First-principles data

Crystal	Space group	System	lab value	Theory	Remark	Result
titanium tin tantalum selenide (TiSnTaSe6)	P3m1	(10-10)-plane biaxial strain: +1%	-	r2SCAN+D3(BJ)	without LO-TO splitting	highest optical phonon frequency at Γ 297 1/cm
Ge1 Hf1 O8 Ti2	C2/m	-	-	PBEsol	without LO-TO splitting	highest optical phonon frequency at Γ 798 1/cm
TlInCl3	R3	+1.5% biaxial strain in the (0001) plane	-	DD-r2SCANH	-	theoretical minimum direct band gap 4.072 eV
Br1 Hg1 I2	P1	-	-	r2SCAN+D3(BJ)	-	atomic volume 38.2 Å³ per atom
intermetallic La5In	P4/mmm	-	-	SevenNet-0 (machine-learned potential)	doubtful: it relaxed to a cell whose proportions differ from the given one's by over 8%; without LO-TO splitting	highest optical phonon frequency at Γ 82 1/cm
intermetallic Ti3InZn2	P4/mmm	-	-	r2SCAN	-	ρ0λ along c 20.71 10⁻¹⁶ Ω m²
B1 lead telluride	-	uniaxial [111] strain of +2.4%	unstrained PbTe (Fm-3m): refractive index 5.8; unstrained PbTe (NaCl type, Fm-3m): electronic permittivity 32.8 (300 K)	PBEsol	doubtful	⟨ε∞⟩ 29.98; orientationally averaged refractive index in the long-wavelength limit 5.476
SiC (silicon carbide)	Amm2	-	SiC (6H, P63mc): band gap 3.0 eV (298 K)	HSE06	-	theoretical band-gap energy 0.00 eV
Hf3TiPd2	P4mm	-2.4% biaxial strain in the (001) plane	-	LDA	-	atomic volume 17.3 Å³ per atom
hafnium niobium vanadium nitride (Hf2NbVN2)	Pm	-	-	SevenNet-l3i5 (machine-learned potential)	without LO-TO splitting	highest optical phonon frequency at Γ 569 1/cm
intermetallic Pt4Ta3Nb	I4/mmm	-	-	r2SCAN	-	crystal density 18.22 g/cm³; mean nearest-neighbour (NN) spacing 2.804 Å; cell parameter a 5.608 Å; c lattice constant 8.206 Å; Ta-site bond length averaged over the 12 nearest neighbours 2.837 Å
In2Al2PAs3	P3m1	-	-	PBEsol	without LO-TO splitting	highest optical phonon frequency at Γ 419 1/cm
As1 Bi1 Sb2 Y4	Cmmm	(001)-plane biaxial strain: -1.2%	-	optB88-vdW	-	average DOS within approximately ±0.2 eV of the Fermi level 0.147 states/eV per atom; E_strained − E_unstrained 3.371 meV/atom; mean biaxial stress (tension positive) -1.573 GPa
rock-salt scandium nitride	-	uniaxial [111] strain of +4.5%	unstrained ScN (Fm-3m): band gap 0.9 eV	HSE06	-	theoretical band-gap energy 0.83 eV
HfNb3O6	R-3	-	-	MACE-MPA-0 (machine-learned potential)	-	bulk modulus B 132 GPa
Br1 Cl1 H1 Na1	Cm	(100)-plane biaxial strain: -0.75%	-	HSE06	-	theoretical band-gap energy 5.67 eV